First-principles data

corundum-type In2O3 (0001) (d_slab = 12.1 Å) was studied in r2SCAN meta-GGA, where its electron affinity equals 4.60 eV. Measurements on In2O3 (Ia-3) find an electron affinity of 4.45 eV.
ZnBi (001) (No. 61) (d_slab = 4.1 Å) was studied in r2SCAN meta-GGA, where its electron affinity equals 3.39 eV.
Within r2SCAN meta-GGA, a sheet of InAlGaSe2S (remark: doubtful) is found to have an electron affinity of 3.71 eV.
Within r2SCAN meta-GGA, the (100) surface of InGa2Sb3 (I-4m2) (4.4 Å film) is found to have an electron affinity of 3.99 eV.
The (111) surface of diamond (C) (6.2 Å film with H-terminated surfaces) was studied in DFT (PBEsol), where its electron affinity equals 0.89 eV.
Within DFT (PBE), the (110) surface of 3C-SiC (F-43m) (15.4 Å film, hydrogen-capped) is found to have an electron affinity of 3.38 eV.
Within PBE0@PBE, BaGa2As2 (010) (No. 14) (d_slab = 15.2 Å) is found to have an electron affinity of 3.09 eV.
Within DFT-LDA, PtPdF8 (100) (No. 5) (d_slab = 6.7 Å) is found to have an electron affinity of 8.87 eV.